First-principles data

Task: estimate the r2SCAN with HSE06 band edges result for interstitial silicon (Si_i) in alpha-aluminum fluoride (remark: a lower state may be missing).
Answer: zero-phonon energy for hole capture at a centre of charge 0 6.11 eV, lattice relaxation energy for hole capture by the 0 charge state 1.88 eV and luminescence band width at 300 K for capture of a hole by the defect with charge 0 0.90 eV